Computed values

one Ni atom on free-standing pristine monolayer 1H-MoS2 (at the transition state for passing through) was studied in r²SCAN+rVV10, where its distance from the sheet's mid-plane equals 0.00 Å, its Bader charge of Ni equals 0.22 e, its Hirshfeld moment of Ni equals 0.00 μB, its net spin moment equals 0 μB, its shortest Ni-Mo distance equals 2.19 Å and its shortest Ni-S distance equals 2.40 Å. the gas-phase dissociative electron attachment e⁻ + AlMe2(GeH3) → AlMe(GeH3) + CH3⁻ was studied in B2GP-PLYP-D3(BJ)//ωB97X-D3(BJ) (remark: not checked against measurements), where its thermochemical threshold energy at 0 K equals 3.42 eV. A Cd atom occupying an Al lattice site in CuAu-ordered Ga$_{0.5}$Al$_{0.5}$As in P$\bar{4}$m2 (an ordered alloy) was studied in r2SCAN meta-GGA, where its Bader charge of the Cd atom (defect charge 0) equals 0.53 e and its Bader charge of the Cd atom (defect charge -1) equals 0.52 e. Within r2SCAN meta-GGA, P21/c HfO$_2$ co-doped with 3.12% Sc on the cation sublattice and 1.56% H on the anion sublattice (stress-free, one quasi-random Hf31ScO63H cell) (remark: not checked against measurements) is found to have a mean optical permittivity of 4.55. Within r²SCAN-D4//ωB97X-D3(BJ), the gas-phase dissociative ionization e⁻ + SeO2F2 → SeO2F⁺ (rearranged) + F + 2 e⁻ (remark: not checked against measurements) is found to have a thermochemical threshold energy at 0 K of 14.18 eV. An In atom (bonded to 5 O and 1 H; to 5 O without the defect; 1.96 Å from the defect) at interstitial H (charge -1; as H on metal; nearest metals In at 2.0 Å, In at 2.0 Å, Zn at 2.8 Å, In at 2.9 Å and In at 3.8 Å) in amorphous In-Zn-O with In:Zn = 1:1 was studied in HSE06 on r²SCAN geometries (remark: such values missed their lab check, which had only other elements; a learned potential made the glass; usually not the lowest form at this charge), where its quadrupole coupling C_Q of ¹¹⁵In equals 247 MHz. antipolar orthorhombic (Pbca) Hf0.5Zr0.5O2 with La on 12.5% of the cation sites, Ge on 6.25% of the cation sites and compensating vacancies on 3.12% of the O sites (stress-free, one quasi-random Hf13Zr13La4Ge2O62 cell) was studied in DFT-LDA (remark: not checked against measurements), where its calculated band gap (counting any defect levels) equals 3.59 eV. The reaction [C4H9S]* + Hf(OtBu)4 → OtBu* + [C4H9S]Hf(OtBu)3 (Hf(OtBu)4 = tetrakis(tert-butoxo)hafnium) at a full inhibitor layer of butanethiol (bound by BuSH → C4H9S* + ½ H2; 5.7 per nm²), less one molecule per cell, on bare Ru(0001) (1.57 nm² cell) was studied in r²SCAN+rVV10 (remark: not checked against measurements; a surface atom is drawn up, over an unknown barrier; an inhibitor lifts off the surface, over an unknown barrier; from a constrained structure, not a true saddle), where its transition-state energy (relative to the separated reactants) equals 5.54 eV and its activation barrier (from the adsorbed state) equals 6.37 eV. Within rev-vdW-DF2, SiH$_3$I adsorbed on the Si/Ti termination of Ti$_5$Si$_3$(0001) (remark: the program warned about an electronic state; an adsorbate has partly split) is found to have a shortest bond from adsorbate Si to surface Ti of 2.51 Å, a shortest bond from adsorbate H to surface Ti of 1.83 Å, a shortest bond from adsorbate I to surface Ti of 2.71 Å, a longest Si-H bond length within the adsorbate of 1.67 Å and a Si-I bond length within the adsorbate of 3.02 Å. Within HSE06 (partly with r²SCAN force constants) + T-matrix and Boltzmann transport, a N interstitial defect in periclase (magnesia) (charge -1, no free-carrier scattering, 1e20 defects/cm³) (remark: the same calculation in r2SCAN missed its lab check on dopants that give free carriers; the defect's scattering is probably a little low) is found to have a lattice thermal conductivity at 200 K of 57.1 W/(m K), a lattice thermal conductivity at 400 K of 30.9 W/(m K) and a lattice thermal conductivity at 600 K of 20.7 W/(m K). The reaction O-H* + MoCl5 → O-MoCl4* + HCl at a full inhibitor layer of bis(dimethylamino)dimethylsilane (bound by SiMe2(NMe2)2 + H* → SiC4H12N* + C2H7N; 2.0 per nm²) on a-TiO$_2$ (4.1 OH/nm²) (1.46 nm² cell) was studied in r²SCAN+rVV10 (remark: not checked against measurements; one patch of a glass that a learned potential made; the adsorbed precursor is ionized, so this holds only at about one per cell), where its activation barrier (from the adsorbed state) equals 0.61 eV. An ordered monolayer of the thiol C12H26S (R-SH → RS* + H*, R = dodecyl, H* on a surface anion) on bare GaN(10-10) (4.06 molecules per nm², 2 per cell) was studied in BEEF-vdW on rev-vdW-DF2 geometries (remark: not checked against measurements), where its reaction energy per molecule (from the uncoated surface and the gas, negative if favourable) equals -3.19 eV.